{"compound": "ZnRe2O8", "space_group": "P-3m1", "method": "optB86b-vdW", "energy of formation [eV per atom]": -1.7}
{"compound": "C3 N4 Zr8", "space_group": "C2/m", "method": "r2SCAN", "energy of formation [eV per atom]": -1.5}